First-principles data

BeIn2S4 [Pnma] | r²SCANh | cell volume per atom: 20 Å³ per atom